At the DFT (LDA) level, Cd2Cs2Br5Cl (I4/mmm, No. 139) (remark: doubtful: it includes the strain energy of another functional's geometry) shows a formation energy of -1.5 eV/atom.